Task: estimate the r2SCAN+rVV10 result for the etch step SF4(g) → F (on 1 Sn) + SF3 (on 1 O) (SF4 breaking its S-F bond) on pristine rutile SnO2(110) (periodic slab with a lateral area of 1.29 nm²) (remark: not checked against measurements; no saddle was found; sensitive to the slab's thickness).
Answer: activation energy relative to the start of the reaction path 0.00 eV

Task: estimate the RPBE ΔSCF on r2SCAN+rVV10 geometries result for a Cl atom (bonded to Al, and to Si of the surface) of intact adsorbed AlMeCl2 on bare, unpassivated NiSi(010) (space group No. 62, Pnma setting, b shortest) (adsorbed at an areal density of 0.89/nm²) (remark: its lab check passed, but had no case like this; the thin slab distorts; the surface is metastable, as it has a lower form; at best metastable, as a reacted form is lower).
Answer: Cl 2p3/2 binding energy (referenced to the Fermi level, calibrated to one measured line) 199.47 eV

Q: What does HSE06 ΔSCF on r2SCAN geometries give for the (Va_Ga + Te_As) complex in CuAu-I ordered InGaAs2 (No. 115) (In and Ga in alternate (001) planes (the real alloy is mostly random), charge -2, atom: In with 3 As at 2.62 to 2.63 Å and 1 Te at 2.80 Å, 2.8 Å from the defect) (remark: such values missed their lab check, which had only other elements; one k-point can split like atoms by about 0.3 eV)?
A: The In 3d XPS chemical shift relative to the defect-free host is -0.25 eV.

Task: estimate the r2SCAN+rVV10 result for the band of the C-C stretch of CH3 bonded to C (mixed with the rock of CH3 bonded to C; the lower in wavenumber of 2 such; one mode per cell) at the reacting site after the step OH* + EtSH → SEt* + H2O on hydroxylated m-HfO2(-111) (2.3 terminal OH and 2.3 μ-OH per nm²) (lateral cell size 1.3 nm²) (remark: not checked against measurements; the product may have lower forms).
Answer: IR intensity per cell from the dynamic dipole normal to the surface 0.6 km/mol